With GGA-PBEsol, we obtain for KMg4As3 (R-3m) a minimum optical phonon frequency ω_min at the Γ point (imaginary modes negative) of 66.79 cm⁻¹.
Calculations on AlGa3As2Sb2 (R3m) ([1-100] axis strained by +2%, remaining dimensions unchanged) with GAM yield a minimum optical phonon frequency ω_min at the Γ point (imaginary modes negative) of 42.36 cm⁻¹.
Calculations on PbIn2I6 (R3) with GGA-PBEsol yield a minimum optical phonon frequency ω_min at the Γ point (imaginary modes negative) of 31.49 cm⁻¹.
Calculations on SrZrBi2O8 (C2/m) with HSE06 hybrid DFT yield a minimum optical phonon frequency ω_min at the Γ point (imaginary modes negative) of 78.00 cm⁻¹.
Calculations on AgAuN4Te2 (P-1) (-0.75% uniaxial strain along [010]) with rVV10 yield a minimum optical phonon frequency ω_min at the Γ point (imaginary modes negative) of 38.92 cm⁻¹.
Calculations on Ba4O3F2 (C2/m) with GGA-PBEsol yield a minimum optical phonon frequency ω_min at the Γ point (imaginary modes negative) of 50.37 cm⁻¹, an average ε_∞ of 3.254, an isotropic average of the lattice thermal conductivity tensor at 300 K of 1.331 W m-1 K-1, a mean phonon thermal conductivity κ_ph at 300 K, excluding phonon-isotope scattering of 1.332 W m-1 K-1 and an isotropically averaged refractive index n(λ → ∞) of 1.804.
With PET-OMat-S (machine-learned potential), we obtain for Ga4InP2As3 (R3m) a minimum optical phonon frequency ω_min at the Γ point (imaginary modes negative) of 41.08 cm⁻¹, an isotropic average of the lattice thermal conductivity tensor at 300 K of 20.86 W m-1 K-1, a lattice thermal conductivity perpendicular to the c axis at 300 K of 23.40 W m-1 K-1 and a mean phonon thermal conductivity κ_ph at 300 K, excluding phonon-isotope scattering of 21.14 W m-1 K-1.
Calculations on ZrSi2-type hafnium digermanide (biaxially strained by -1.5% in the (001) plane) with r2SCAN meta-GGA yield a minimum optical phonon frequency ω_min at the Γ point (imaginary modes negative) of 71.51 cm⁻¹.
With r2SCAN meta-GGA, we obtain for LaMoN3 (Pmc21) (+1.6% uniaxial strain along [010]) a minimum optical phonon frequency ω_min at the Γ point (imaginary modes negative) of 61.39 cm⁻¹, an average ε_∞ of 10.39 and an isotropically averaged refractive index n(λ → ∞) of 3.224.
With GGA-PBEsol, we obtain for BiAgLi2Br6 (R3) (biaxially strained by +1% in the (0001) plane) a minimum optical phonon frequency ω_min at the Γ point (imaginary modes negative) of 39.17 cm⁻¹, an average ε_∞ of 5.072, an isotropically averaged refractive index n(λ → ∞) of 2.252 and an optical birefringence (extraordinary minus ordinary) of 0.001.
With GGA-PBEsol, we obtain for CuAgLa2 (Amm2) a minimum optical phonon frequency ω_min at the Γ point (imaginary modes negative) of 68.52 cm⁻¹.
With BEEF-vdW, we obtain for TaTe4 (P4/mcc) (+3.38% shear strain between [110] and [001]) a minimum optical phonon frequency ω_min at the Γ point (imaginary modes negative) of 53.46 cm⁻¹.
Calculations on TaTl2KO4 (Cm) (biaxially strained by -1.5% in the (001) plane) with r2SCAN meta-GGA yield a minimum optical phonon frequency ω_min at the Γ point (imaginary modes negative) of 23.22 cm⁻¹, an average ε_∞ of 3.947 and an isotropically averaged refractive index n(λ → ∞) of 1.987.
With rev-vdW-DF2, we obtain for aluminum monotelluride (R3m) a minimum optical phonon frequency ω_min at the Γ point (imaginary modes negative) of 47.89 cm⁻¹, an isotropic average of the lattice thermal conductivity tensor at 300 K of 12.88 W m-1 K-1, a lattice thermal conductivity perpendicular to the c axis at 300 K of 18.51 W m-1 K-1 and a mean phonon thermal conductivity κ_ph at 300 K, excluding phonon-isotope scattering of 14.27 W m-1 K-1.
Calculations on InGaBaS4 (P4/nbm) with SevenNet-0 (machine-learned potential) yield a minimum optical phonon frequency ω_min at the Γ point (imaginary modes negative) of 35.65 cm⁻¹.
Calculations on CuAcOTe (P4/nmm) with vdW-DF2 yield a minimum optical phonon frequency ω_min at the Γ point (imaginary modes negative) of -43.99 cm⁻¹.